DFT results

We ran r²SCAN on V2Pt3 (I4/mmm) and found that its bulk modulus is 227 GPa. We ran r²SCAN on the (110) surface of TiGeO4 (P-421m) and found that its ionization energy is 8.0 eV.